{"formula": "trigonal TlInPaCl6", "sg": "P-31c", "xc": "HSE06 hybrid DFT", "computed minimum direct band gap [eV]": 3.38}
{"formula": "Ag8Zn4Ga", "sg": "C2/m", "xc": "r2SCAN meta-GGA", "absorption cross section per particle volume (C_abs/V) for a small sphere immersed in water, 400 to 700 nm [μm²/μm³]": 17, "absorption cross section per particle volume (C_abs/V) for a small sphere immersed in water, 700 to 1350 nm [μm²/μm³]": 1.8}
{"formula": "monoclinic Li3MnPu2Se6", "sg": "C2/m", "xc": "r2SCAN meta-GGA", "N(EF) with SOC [per eV per atom]": 0.53}
{"formula": "hexagonal GdV6Sn6", "sg": "P6/mmm", "xc": "r2SCAN meta-GGA", "number of electrons in occupied 5s states per Sn atom": 1.4, "centroid of the occupied Sn 5s PDOS (EF = 0) [eV]": -7.68, "number of electrons in occupied 5p states per Sn atom": 2.9, "centroid of the occupied Sn 5p PDOS (EF = 0) [eV]": -2.96}
{"formula": "cotunnite-type PbBr2", "sg": "Pnma", "xc": "r²SCAN+rVV10", "valence-band separation Ev1 − Ev2 [eV]": 0.00}
{"formula": "Y3Sb2As", "sg": "P-3m1", "xc": "r²SCAN+rVV10", "interband part of Im ε(ω) at a photon energy of 3 eV": 10, "interband part of Im ε(ω) at a photon energy of 5 eV": 10}
{"formula": "C9H10N4O2", "sg": "P-1", "xc": "r²SCAN+rVV10", "hole mass 6° off the a-axis [m₀]": 2.0, "valence-band hole effective mass at an angle of 17° to c [m₀]": 10}
{"formula": "tetragonal MgIr4ZnGa2", "sg": "P4/mmm", "xc": "r2SCAN meta-GGA", "unscreened Drude plasma energy [eV]": 6.67, "minimum principal-axis bare plasma energy ħω_p,min [eV]": 6.53, "ħω of the lowest plasmon [eV]": 19.98, "solar absorptance αs (opaque) [%]": 40, "visible light transmission (VLT) through a 10 nm film [%]": 33, "spectral width of the hyperbolic regime [eV]": 0.00}
{"formula": "Rb2HgAuI6", "sg": "C2/m", "xc": "r²SCAN+rVV10", "net magnetization [μ_B/atom]": 0.00}
{"formula": "Ag3Te2S", "sg": "Cmcm", "xc": "HSE06 hybrid DFT", "computed energy band gap [eV]": 0.00}
{"formula": "Eu2(CO3)3", "sg": "C2", "xc": "r2SCAN meta-GGA", "E_hull [meV per atom]": 0.0, "cohesive energy [eV/atom]": 5.95, "crystal density [g/cc]": 4.02}
{"formula": "tetragonal Sr2Ta2O5N", "sg": "P4/mmm", "xc": "r2SCAN meta-GGA", "single-crystal elastic constant C11 [GPa]": 415, "single-crystal elastic constant C12 [GPa]": 102, "single-crystal elastic constant C13 [GPa]": 101, "single-crystal elastic constant C33 [GPa]": 418, "single-crystal elastic constant C44 [GPa]": 92.2, "single-crystal elastic constant C66 [GPa]": 84.7}